First-principles data

B2GP-PLYP-D3(BJ)//ωB97X-D3(BJ) gives gaseous ScCl2(NiPr2) (name: dichloro(diisopropylamido)scandium) (remark: not checked against measurements) an IE_v of 8.26 eV, an adiabatic ionization energy of 7.77 eV, a vertical EA of -0.04 eV, an electron affinity E(optimized neutral) − E(optimized anion) of 0.84 eV and a negative-ion vertical detachment energy of 1.21 eV.
PBE0-D3(BJ)//ωB97X-D3(BJ) gives the gas-phase dissociative electron attachment e⁻ + CoCp(SMe2) → Co(SMe2)⁻ (rearranged) + Cp (remark: not checked against measurements) a thermochemical threshold Eth(0 K) of 1.85 eV.